Calculated properties

1. Rb<sub>3</sub>P<sub>2</sub>Br<sub>9</sub> (P-3m1): r2SCAN+rVV10 nearest-neighbour P–Br distance 2.41 Å, nearest-neighbour Rb–Br distance 3.59 Å
2. BaCuHgF<sub>6</sub> (C2): r2SCAN meta-GGA net spin moment 0.11 μB/atom
3. IrGe (Pnma): r2SCAN meta-GGA Ir 5d contribution to N(E<sub>F</sub>) in states per eV per Ir atom 0.61, Ge 4s contribution to N(E<sub>F</sub>) in states per eV per Ge atom 0.055, Ge 4p contribution to N(E<sub>F</sub>) in states per eV per Ge atom 0.30
4. SrCeInCl6 (P-31c): r2SCAN+U E<sub>f</sub> -2.31 eV per atom
5. MgGa<sub>5</sub> (P-62m): r2SCAN meta-GGA volume-normalized absorption cross section of a small nanosphere in water (400–700 nm) 2.0 μm²/μm³, volume-normalized absorption cross section of a small nanosphere in water (700–1350 nm) 0.54 μm²/μm³
6. alpha-AgF<sub>2</sub>: r2SCAN meta-GGA effective hole mass parallel to b 2.2 m_e, hole effective mass along a 2.2 m_e, m<sub>h</sub>* along c 3.0 m_e
7. Cs<sub>2</sub>CrPu<sub>3</sub>O<sub>12</sub> (C2/m): r2SCAN+U average volume per atom 17.1 Å³/atom
8. SrNiAgGe (P4/nmm): r2SCAN meta-GGA volume-normalized absorption cross section of a small nanosphere in water (400–700 nm) 32 μm²/μm³, volume-normalized absorption cross section of a small nanosphere in water (700–1350 nm) 6.8 μm²/μm³